Computed values

Within PET-OMat-S (machine-learned potential), CaAu4Bi4 intermetallic (I4/m, No. 87) is found to have a compression modulus of 41 GPa.